First-principles data

trigonal SrSiTeO6 [#149], wavelength: 1064 / at 1064 nm, r²SCAN carried to HSE06's gap by Miller's rule / max. d_eff (phase-matched, λ = 1064 nm): 2.12 pm/V / phase-matched figure of merit d_eff²/n³ at 1064 nm: 0.82 pm²/V² / powder SHG coefficient at 1064 nm: 1.634 pm/V / max. d_SHG (all polarizations parallel, λ = 1064 nm): 2.37 pm/V